Simulation summary

Within DFT-r2SCAN, the (110) surface of RhCu4Al5 in P4/m (13.9 Å film) (remark: doubtful) is found to have a density of states within about 0.2 eV of the Fermi level of 0.299 states/eV per atom.
The (11-20) surface of AlB2-type CrB2 in P6/mmm (5.9 Å film) was studied in DFT (LDA), where its density of states within about 0.2 eV of the Fermi level equals 0.435 states/eV per atom, its spin polarisation near the Fermi level equals -5.59 % and its largest spin moment on one atom equals 0.651 μB.